Computed values

breaking of the Si-O bond in a cluster model of SiO2, Si(OH)3-OSi(OH)3, on reaction with H3PO4 in the aqueous phase, no further explicit solvent waters, etchant at 1 M, associative alternative path, not the lowest located | PBE0-D3(BJ)/SMD//B3LYP-D4 (remark: this method missed its lab check) | Gibbs energy barrier at 25 °C (largest rise from the reactants or any minimum reached first): 93.1 kJ/mol
α-Al2O3, Y_Al-Si_Al, charge 0, spin 1/2, about C3 symmetry, nucleus: O with 1 Si at 1.71 Å and 3 Al at 1.90 to 2.11 Å, 1.71 Å from the atom with the most spin, mean of 3 alike | r²SCAN on HSE06 geometries (remark: this charge is never the stable one; the sign means little, as η is near 1) | quadrupole coupling eQVzz/h of ¹⁷O: -3.25 MHz
OH-functionalized amorphous SiO2 at 4.1 OH/nm², etch step (*O)Si(OH)3 + H2O(g) + H2O(g) → *OH + H2O(g) + Si(OH)4(g) (H2O breaking the last Si-O back bond, with a second H2O as the proton's relay; once the site has reacted with 2 H2O), four-coordinate Si site, Si-O = 1.62/1.63/1.63/1.63 Å in the initial state, 1.63 Å bond dissociates, 1.45 nm² periodic cell | HSE06-D3(BJ)//r²SCAN+rVV10 with a ωB97M-V cluster correction (remark: r2SCAN+rVV10 missed its lab check on barriers; one patch of a glass that a learned potential made; one site of one small amorphous model; the saddle may be that of another motion; the surface is metastable, as it has a lower form) | activation barrier (from the adsorbed state): 1.75 eV | transition-state energy (relative to the separated reactants): 0.43 eV | reverse barrier (from the adsorbed products): 1.29 eV | overall barrier (largest rise from any state to a later one, desorption included): 2.12 eV
gas-phase loss of neutral pyridine from Pt(CO)2(py) on electron-impact ionization, giving Pt(CO)2⁺ and 2 outgoing electrons, py: pyridine | r²SCAN-D4//ωB97X-D3(BJ) (remark: not checked against measurements) | thermochemical threshold energy at 0 K: 10.08 eV
one adsorbed rhodium atom at a step with a triangular microfacet (B type) on the (111) surface of iridium | transition-state theory on RPBE with r²SCAN+rVV10's prefactor (remark: the same calculation in r2SCAN+rVV10 missed its lab check on barriers) | rate per path of hopping along the step's foot (25 °C): 33 s⁻¹ | rate per path of hopping along the step's foot (100 °C): 4400 s⁻¹ | rate per path of hopping along the step's foot (250 °C): 1.2e+06 s⁻¹ | rate per path of hopping along the step's foot (400 °C): 2.5e+07 s⁻¹
acac dissociation from adsorbed Rh(acac)(CO)2 into Rh(CO)2* + acac* on Al-precovered Rh(111) (11.4 Al/nm²), 1.57 nm² cell, acac: acetylacetonate | RPBE//rev-vdW-DF2 (remark: the surface itself rearranges; a bond is so stretched that an adsorbate may be little more than its pieces; it may split as it lands; the layer has a lower arrangement that the search missed; the barrier may be far too high, as the path may not begin at the reactant's lowest pose; the layer rearranges into a higher form than its reference, and a lower one may exist; the search may have missed a lower arrangement of the layer) | activation barrier from the adsorbed reactant: 0.52 eV
m-HfO2, Ti_Hf-Lu_Hf, charge +1, spin 1, about C1 symmetry, nucleus: Hf with 7 O at 2.03 to 2.21 Å, 4.46 Å from the atom with the most spin | DD-PBE0 on HSE06 geometries | net spin on the atom (in its Voronoi cell): -0.015 electrons
polar orthorhombic (Pca21) Hf0.5Zr0.5O2 with Sc on 3.12% of the cation sites and F on 1.56% of the anion sites, stress-free, one quasi-random Zr16Hf15ScO63F cell, single domain, axis 1 the long one and 3 along the polarization as counted from fluorite | r²SCAN (remark: not checked against measurements) | piezoelectric constant d33: -1.6 pm/V | piezoelectric constant d31: -3.6 pm/V | piezoelectric constant d32: -2.3 pm/V | piezoelectric constant d15: -3.5 pm/V | piezoelectric constant d24: 7.2 pm/V | piezoelectric constant d33,f of a clamped film (along c): -3.35 pm/V
Al(N(CH3)2)(dmap) adsorbed on Al-terminated NiAl(100), dmap: 1-dimethylamino-2-propoxide | RPBE//rev-vdW-DF2 (remark: the same calculation in rev-vdW-DF2 missed its lab check) | formation energy (against Al(s), CH4(g), H2O(g), NH3(g) and H2(g)): 5.71 eV
Ta [Im-3m], randomly placed Ru atoms on Ta sites, 3.0 per 100 lattice sites, atoms at rest, averaged over directions | r²SCAN + Kubo-Greenwood on PBEsol geometries | residual resistivity: 5.2 μΩ cm | residual resistivity per defect concentration: 1.7 μΩ cm per % of sites
cubic NiSi2 [Fm-3m], added Co atom, on a Ni site, having kicked out the Ni atom | LAK + defect scattering theory (remark: not checked against measurements; the real crystal may never be dilute in its defects; less reliable, as a host atom has left its site) | residual resistivity in the dilute limit: 13.3 μΩ cm per at.%
gaseous TiCl3(Me-amd)⁺, doublet, cation of: trichloro(N,N'-dimethylacetamidinato)titanium | ωB97X-D3(BJ) | highest Hirshfeld spin population on one Cl atom: 0.01 | Hirshfeld spin population on the N,N'-dimethylacetamidinato ligand: 0.98
Hf diffusion in bulk Cu | RPBE (remark: the same calculation in r2SCAN missed its lab check) | activation energy including any defect formation: 1.45 eV
diamond cubic Si [Fd-3m], Bi on Si's site next to Pt on Si's site, charge 0, spin 1/2, about Cs symmetry, nucleus: Si with 4 Si at 2.35 to 2.36 Å, 3.47 Å from the atom with the most spin | HSE06 (remark: the ground state is unsure; the isotropic part lacks core polarization) | isotropic ²⁹Si hyperfine coupling a: -21.7 MHz | axial ²⁹Si hyperfine coupling b (A∥ = a + 2b): -3.13 MHz
4H-CSi, O_C-N_C, hexagonal and quasi-cubic C sites, net spin 0 μB at charge +1 and 1 μB at charge 0, metastable configuration at charge +1 | HISS (remark: one charge is never the lowest (negative U); from an extrapolated curve; such values missed their lab check) | relaxation energy (charge 0, from the geometry of charge +1): 1.08 eV
wurtzite ZnO(10-10) bearing 11.9 F per nm² after fluorination, surface Zn atom (bonded to 2 F and O, and to Cl of the adsorbate; 1.4 Å below the adsorbate-free surface's top heavy atom) beside intact adsorbed HfCl4, adsorbate coverage of 0.75 per nm² | HSE06 ΔSCF on r²SCAN+rVV10 geometries (remark: its lab check passed, but had no case like this; the surface is metastable, as it has a lower form; at best metastable, as a reacted form is lower; a bond of the surface opens) | core-level Zn 2p3/2 binding-energy shift (relative to the substrate's own line): 1.27 eV
gas-phase reaction MoH2Cp2 + Si(OCH3)(OSiH3)3 → MoH2(CH3O)Cp + Si(OSiH3)3(cyclo[CHCHCHCHCH]), second reactant: a molecular model of a methoxy group; surface modeled: silica | ωB97X-D3(BJ) | Mo-O distance (new bond in the first product): 1.83 Å | Mo-O Mayer bond order (new bond in the first product): 0.94 | Hirshfeld charge on the Mo in the first product: 0.45 e | Si-C distance (new bond in the second product): 1.87 Å | Si-C Mayer bond order (new bond in the second product): 0.98 | Hirshfeld charge on the Si at the reaction site in the second product: 0.56 e
gas-phase reaction LaCp2(hmds) → LaCp2 + hmds, hmds: bis(trimethylsilyl)amido | a collision-limit estimate on r²SCAN-D4//PBE0-D3(BJ) (remark: not checked against measurements) | log10 of an upper bound on the high-pressure rate constant in s⁻¹ (200 °C): -26.3 | log10 of an upper bound on the high-pressure rate constant in s⁻¹ (300 °C): -17.8 | log10 of an upper bound on the high-pressure rate constant in s⁻¹ (400 °C): -11.8
an extra Rh atom in amorphous SiOₓ with x = 1.5, charge +2, Fermi level at mid-gap, mean over cells' lowest sites | HSE06 on r²SCAN geometries (remark: not checked against measurements; the glass is a bond-switching model; the glass settled further in some cells; charge or spin leaves the guest in some cells) | solution energy (against a free Rh atom): -0.75 eV
Mo(110)-(2×1) with 0.5 ML of O in threefold hollow sites, F atom (bonded to C) of intact adsorbed CF2, adsorbate coverage of 0.89 per nm² | RPBE ΔSCF on r²SCAN+rVV10 geometries (remark: not checked against measurements) | core-level F 1s binding-energy shift (relative to F bonded to C in gaseous CF2, after adding the adsorbate-free surface's work function): -4.77 eV
reaction Al(hfac)Cl* → AlCl* + hfac* on Al/Cu-terminated η2-CuAl(001) (axes b < c < a), hfac: hexafluoroacetylacetonate | r²SCAN+rVV10//rev-vdW-DF2 (remark: this method puts whole depositions too far uphill) | reaction energy (each species adsorbed separately): 1.39 eV
thermal ALD of Co on Co(0001) from CoH(PF3)4, then O3, doses: 10 Pa for 2 s then 100 Pa for 10 s, with 5 s purges | a mean-field microkinetic model on optB88-vdW//rev-vdW-DF2 (worse than guessing on published processes) (remark: this model missed its lab check; unlimited, CVD-like growth from an endless supply of gas, with solid Co2P favoured; not yet steady) | net Co growth per cycle (200 °C): 52 atoms/nm²
amorphous form of InGaZnO4, Ga atom (bonded to 4 O; 2.90 Å from the defect) at an O vacancy with one H 2.7 Å away (charge -1; as H on metal; the missing O was bonded to 1 In and 2 Zn; the metals nearest to the vacant site are Zn at 1.2 Å, Zn at 1.8 Å, In at 2.3 Å, Ga at 2.9 Å and Ga at 2.9 Å) | HSE06 on r²SCAN geometries (remark: such values missed their lab check; a learned potential made the glass; metals trap two of the electrons, and in HSE06 such forms are almost never as stable as charge +1) | quadrupole coupling C_Q of ⁷¹Ga: 14.0 MHz
hydroxylated anatase TiO2(001), with 4.7 terminal OH per nm², O atom (bonded to H and C, and to Ti of the surface) of intact adsorbed EtOH, coverage 0.78 per nm² | r²SCAN ΔSCF on r²SCAN+rVV10 geometries (remark: the real surface's full reconstruction is left out) | core-level O 1s binding energy (from the vacuum level of the adsorbate-free surface, calibrated to one measured line): 539.21 eV | core-level O 1s binding-energy shift (relative to the substrate's own line): 3.56 eV | initial-state part of the O 1s shift (relative to the substrate's own line): 1.50 eV | final-state (screening) part of the O 1s shift (relative to the substrate's own line): 2.06 eV